Calculated properties

Calculations on the reaction PH2C(CH3)3(g) → PHC(CH3)3* + H* (dissociative adsorption) at two bonded surface atoms (bare Si and bare Si) on otherwise H-covered Si(110) (1.25 nm² cell) with r2SCAN+rVV10 yield a transition-state interatomic distance of the P–Si bond made in the reaction of 2.29 Å, a transition-state interatomic distance of the H–Si bond made in the reaction of 1.94 Å, a R(P-H) in the transition-state geometry, bond broken of 1.62 Å and a lower limit of the transition-state imaginary frequency of 807 cm-1.

Calculations on Hf0.5Zr0.5O2:Ce (Pca2₁, Ce on 6.25% of cation sites) ((111) film, 0% biaxial strain, one Hf15Zr15Ce2O64 SQS) with r2SCAN+rVV10 yield an average Born effective charge of Ce of 5.50 e, an average Born effective charge of Hf of 5.28 e, an average Born effective charge of Zr of 5.36 e and an average Born effective charge of O of -2.67 e.

With harmonic transition-state theory on optB88-vdW//rev-vdW-DF2, we obtain for decomposition of surface-bound cyclo[CH(SiI)CHCHCHCH] to surface cyclopentadienyl and surface SiI on CoSi2(111) terminated by Si (remark: the same calculation in rev-vdW-DF2 missed its lab check on barriers) a log10 of the forward rate coefficient in s⁻¹ at 200 °C of 8.7, a log10 of the forward rate coefficient in s⁻¹ at 300 °C of 9.7, a log10 of the forward rate coefficient in s⁻¹ at 400 °C of 10.4 and a log10 kb (s⁻¹ per site, unit coverages) at 300 °C of 10.5.

Calculations on heavily arsenic-doped 3C-SiC (F-43m, doping concentration 1.8×10²¹ cm⁻³, 3.7% C-site substitution) (neutral dopants arranged periodically, fixed undoped r2SCAN cell, without spin-orbit interaction) with LAK on r2SCAN geometries (remark: not checked against measurements) yield a theoretical band gap Eg of the undoped host of 2.132 eV.

With PBEsol ΔSCF on r2SCAN+rVV10 geometries, we obtain for a surface Ir atom (bonded to 9 Ir, and to C of the adsorbate; 1.0 Å below the adsorbate-free surface's top heavy atom) beside intact adsorbed Mo(CO)6 on Ir(111), with a quarter layer of O in fcc hollows (2×2) (coverage 0.98 per nm²) (remark: its lab check passed, but had no case like this; partly dissociated, with a bond stretched by over 18%; at best metastable, as a reacted form is lower; a bond of the surface opens) an Ir 4f7/2 binding energy (referenced to the Fermi level, calibrated to one measured line) of 61.12 eV and a ΔBE(Ir 4f7/2) vs. the substrate peak of 0.31 eV.

Calculations on an O atom (bonded to 3 Ga; 2.97 Å from the defect) at interstitial H (charge -1; as a hydroxyl; nearest metals Ga at 2.5 Å, In at 2.5 Å, Ga at 2.6 Å, Ga at 3.0 Å and Ga at 3.0 Å) in amorphous In-Ga-Zn oxide (In:Ga:Zn = 2:3:1) with r2SCAN meta-GGA (remark: such values missed their lab check; a learned potential made the glass; it may ionize in a larger cell; metals trap two of the electrons, and in HSE06 such forms are almost never as stable as charge +1) yield a C_Q (e²qQ/h) of ¹⁷O of 6.08 MHz and an EFG asymmetry parameter η of 0.25.

Calculations on a C atom (in C3H6O2; bonded to 2 H and 2 C) of reacted EtCOOH (turned into C4H9O2 (with CH3 from the slab, on Si)) on (101) surface of α-cristobalite SiO2 bearing 2.4 trimethylsiloxy and 2.4 OH groups per square nanometer (adsorbed at a surface density of 0.61 × 10¹⁴ per cm²) with r2SCAN ΔSCF on r2SCAN+rVV10 geometries (remark: not checked against measurements; one of several forms of this termination; other products may be lower) yield a core-level C 1s binding-energy shift (relative to C bonded to 2 H and 2 C in gaseous EtCOOH) of -2.00 eV, an initial-state part of the C 1s shift (relative to C bonded to 2 H and 2 C in gaseous EtCOOH) of -1.02 eV and a final-state (screening) part of the C 1s shift (relative to C bonded to 2 H and 2 C in gaseous EtCOOH) of -0.98 eV.

With r2SCAN meta-GGA, we obtain for metallic rhodium (Rh) (space group Fm-3m) (uniaxial tension along [100] superimposed on a constant hydrostatic pressure of 8 GPa, other stress components relaxed, stress and strain relative to the hydrostatic state) (remark: not checked against measurements; run without spin, though a magnetic state lies lower at the highest stress; approximate; only a few wavevectors were tested) an ideal strength (true stress, limited by phonon instability) of 32.0 GPa and a nominal tensile strain at the onset of instability of 11.4 %.

Calculations on the nitrogen recoil atom in trisilicon tetranitride (Si3N4) (β-phase Si3N4, primary knock-on atom off the C3 axes, 3-fold coordinated by Si, 182-atom simulation cell at 0 K, launched roughly 3° off the direction that stretches one of its bonds, 54° from head-on with a bonded neighbour, 93° to the c-axis, aimed to miss the N atom 4.2 Å ahead by 0.2 Å) with r2SCAN molecular dynamics (remark: not checked against measurements) yield a threshold displacement energy for any permanent damage of 19.7 eV and a displacement threshold Td for generating any Frenkel pair of 19.7 eV.

Calculations on ring-closed CH(SiH3)CHCHCHCH adsorbed on the silicon-terminated (110) face of Mo3Si with detailed balance with unit sticking on rev-vdW-DF2 (remark: this method missed its lab check on binding energies) yield a log10 of the thermal desorption rate constant k_des in s⁻¹ at 200 °C of -2.1, a log10 of the thermal desorption rate constant k_des in s⁻¹ at 300 °C of 1.6 and a log10 of the thermal desorption rate constant k_des in s⁻¹ at 400 °C of 4.2.

Calculations on the reactant complex (RC) for the ligand-exchange reaction IrF6 + Al(CH3)2Cl → IrClF5 + Al(CH3)2F in the gas phase (spin-3/2 state) with ωB97X-D3(BJ) yield a separation of the aluminum and fluorine atoms between which the reaction forms a bond of 1.76 Å and a Mayer bond order for the aluminum–fluorine bond established in the course of the reaction of 0.70.

Calculations on the CsCl-type IrAl(110) / Ti-terminated rock-salt TiN(111) (7 atomic planes) / CsCl-type IrAl(110) junction (films in order from the bottom, supercell of 6/10/6 surface cells, strained ≤ 1.3% to match, close-packed rows of each film at 19° then 19° to those of the film below) with r2SCAN meta-GGA (remark: an idealized interface) yield a perpendicular distance from the topmost atomic plane of the lower IrAl to the lowest atomic plane of TiN of 2.37 Å, a d_min(Al-N) between the bottom IrAl and the TiN of 3.56 Å, a d_min(Al-Ti) between the bottom IrAl and the TiN of 2.63 Å, a d_min(Ir-N) between the bottom IrAl and the TiN of 3.52 Å and a d_min(Ir-Ti) between the bottom IrAl and the TiN of 2.48 Å.

Calculations on the Ru(10-15) slab with adsorbed Al(acac)(CH3)2 (acac: acetylacetonate) with detailed balance with unit sticking on optB88-vdW//rev-vdW-DF2 (remark: the same calculation in rev-vdW-DF2 missed its lab check on binding energies; some starts fell apart, so it may be short-lived) yield a log10 of the thermal desorption rate constant k_des in s⁻¹ at 200 °C of -8.6, a log10 of the thermal desorption rate constant k_des in s⁻¹ at 300 °C of -3.6 and a log10 of the thermal desorption rate constant k_des in s⁻¹ at 400 °C of 0.0.

With r2SCAN-D4//ωB97X-D3(BJ), we obtain for the gas-phase ion-pair formation e⁻ + Co(NMe2) → Co⁺ + NMe2⁻ + e⁻ (remark: not checked against measurements; a ground state's spin is unsure) a thermochemical threshold Eth(0 K) of 9.86 eV.

With r2SCAN with spin–orbit coupling, we obtain for AlB2-type niobium diboride (structure optimized with r2SCAN) a ballistic-limit conductance per cross-sectional area, current crossing the (0001) plane of 1.26 ×10¹⁵ S/m², a ballistic-limit conductance per cross-sectional area, current crossing the (10-10) plane of 1.23 ×10¹⁵ S/m², a ballistic-limit conductance per cross-sectional area, current crossing the (11-20) plane of 1.24 ×10¹⁵ S/m² and a ballistic-limit conductance per cross-sectional area, current crossing the (10-11) plane of 1.23 ×10¹⁵ S/m².

With r2SCAN with HSE06 band edges, we obtain for a Rh_Sn center in tetragonal rutile tin(IV) oxide (remark: less sure for a partly filled d or f shell; the host's gap may be too narrow) a (1+/0) defect level above the top of the valence band of 1.42 eV, a (1+/0) defect level below the bottom of the conduction band of 1.43 eV, a (0/1-) defect level above the top of the valence band of 2.56 eV and a (0/1-) defect level below the bottom of the conduction band of 0.30 eV.

Calculations on Al(Me-amd)I2 surface species on Al/Co-terminated CoAl(110) (Me-amd: N,N'-dimethylacetamidinate) with RPBE//rev-vdW-DF2 (remark: the same calculation in rev-vdW-DF2 missed its lab check on binding energies; an adsorbate has partly split) yield a Gibbs adsorption energy within the harmonic approximation at 200 °C and 10 Pa of -0.27 eV, a Gibbs adsorption energy within the harmonic approximation at 300 °C and 10 Pa of 0.02 eV and a Gibbs adsorption energy within the harmonic approximation at 400 °C and 10 Pa of 0.31 eV.

With r2SCAN meta-GGA, we obtain for a vacant Si site near the SiO2/4H-SiC interface, SiO2 on both polar faces (SiO2 on carbon-face (000-1) 4H-SiC, site in the SiC 3.8 Å away from interface 2, with 4 nearest-neighbour C) (remark: one site in one model; one charge is only metastable; the same calculation in HSE06 missed its lab check) a defect level (-3/-4) above EV of 4H-SiC of 3.07 eV.

With scalar-relativistic LDA, we obtain for a pair of neutral Cu and Ta atoms in vacuum (zero of energy at infinitely separated atoms, lowest electronic state obtained) (remark: not checked against measurements; lacks spin-orbit coupling, which matters here) an interaction energy ΔE_int at 1.6 Å of 5.358 eV, an interaction energy ΔE_int at 1.8 Å of 0.142 eV, an interaction energy ΔE_int at 2 Å of -1.947 eV and an interaction energy ΔE_int at 2.2 Å of -2.643 eV.

With transition-state theory on PBEsol with r2SCAN+rVV10's prefactor, we obtain for a single Al adatom on the Al_0.75Ge_0.25 surface alloy on Al(111) (alloyed in the top layer only) (remark: not checked against measurements; the added element's arrangement is assumed; only a scale, as the barrier is under 3 kT) a hopping rate per path in the easiest direction at 100 °C of 2.4e+11 s⁻¹, a hopping rate per path in the easiest direction at 250 °C of 5.3e+11 s⁻¹ and a hopping rate per path in the easiest direction at 400 °C of 8.2e+11 s⁻¹.

With rev-vdW-DF2, we obtain for SiI3* dissociation to SiI2* + I* on Ni-terminated δ-Ni2Si(100) (cell axes ordered b < a < c) (remark: not checked against measurements; a bond is so stretched that an adsorbate may be little more than its pieces) a reaction energy E_rxn, non-interacting separate adsorbates of -0.88 eV.

With HSE06-D3(BJ) on r2SCAN+rVV10 geometries, we obtain for an antiparallel bilayer of H-WTe2 on H-MoTe2 in AbA CbC stacking (stacking written from the bottom layer up, anion sites capitalized, lattice mismatch fully accommodated by strain) (remark: not checked against measurements; sensitive to the layer spacing, which this method didn't relax) a ΔE relative to AbA BaB stacking of 72.77 meV per unit cell.

With ωB97X-D3(BJ), we obtain for gaseous TiCl3(OMe)⁺ (doublet, cation of: trichloro(methoxo)titanium) a widest angle at titanium between Ti–Cl and Ti–O bonds of 115 degrees.

With r2SCAN-D4/SMD//B3LYP-D4, we obtain for hydrolysis of Si(OSiH3)2(OCH3)–OSiH3 (a cluster mimicking SiO2) at the Si–O bond promoted by H3PO4(aq) (associative alternative to the lowest reaction path identified, at 1 M etchant with 3 more explicit waters) (remark: this method missed its lab check) a free energy of activation ΔG_act (25 °C, max. rise from reactants or any prior minimum) of 111.8 kJ/mol.